MACE-MPA-0+D3(BJ) (machine-learned potential) run on monoclinic Cu2SiSe3 (Cc), +2.25% (010) biaxial strain finished: strain energy = 6.870 meV/atom, avg. in-plane stress (+ = tension) = 2.389 GPa
HSE06 run on hexagonal VCo3 (P63/mmc), -1% (10-10) biaxial strain finished: calculated bandgap energy = 0.00 eV
r²SCAN+D3(BJ) run on triclinic C22H12N2O2S (P-1) (remark: doubtful) finished: directional harmonic mean hole mass ⟨1/mh*⟩⁻¹ = 5.967 m_e
WC run on Ta3Pd2 (I4/mmm), +1.5% biaxial strain in the (100) plane finished: N(E) within ~0.2 eV of EF = 0.704 states/eV per atom
vdW-DF3-opt1 run on HfNi2Al5 (I4/mmm), -4.5% biaxial strain in the (001) plane, other dimensions held finished: calculated bandgap energy = 0.00 eV
MACE-MPA-0 (machine-learned potential) run on rhombohedral In4NSb3 (R3m), at a pressure of 6 GPa finished: volume = 27.5 Å3/atom
LDA run on C24H12Cl6 (P-1) (remark: doubtful: it includes the strain energy of another functional's geometry) finished: formation energy per atom = 0.05 eV/atom
rVV10 run on monoclinic C5H4Cl2OS2 (C2/c) (remark: without LO-TO splitting) finished: ω_max(Γ) = 3103 cm-1